Simulation summary

compound	system	method	remark	quadrupole interaction constant C_Q of the ⁷¹Ga nucleus [MHz]	EFG tensor asymmetry
reduced-density amorphous InGaZnO4 (ρ = 4.75 g cm⁻³)	Ga atom (bonded to 4 O; 3.68 Å from the defect) at an O vacancy holding one H (charge +1; as H on metal; the missing O was bonded to 3 In; nearest metals In at 2.2 Å, In at 2.2 Å, In at 3.0 Å, Zn at 3.2 Å and In at 3.7 Å)	r2SCAN meta-GGA	such values missed their lab check; a learned potential made the glass	19.6	0.64